Calculations on WSiGe (P3212) with PET-OMat-S (machine-learned potential) yield an E_form of -0.01 eV/atom.